Computed values

Mo-Ru-Ni compound Mo2Ru3Ni in No. 156, (11-20) face, d_slab = 6.8 Å by r2SCAN meta-GGA => average DOS within approximately ±0.2 eV of the Fermi level 1.186 states/eV per atom